Simulation summary

compound  space group  case  method  grain-interior phonon thermal conductivity parallel to a at 100 nm grain size [W/(m·K)]  lattice thermal conductivity κL of an individual 100 nm crystallite along the b axis [W/(m·K)]  c-axis lattice thermal conductivity of a single 100 nm grain [W/(m·K)]
AgInSeS  Cc  absolute temperature 300 K  r2SCAN+rVV10  0.42  0.38  0.50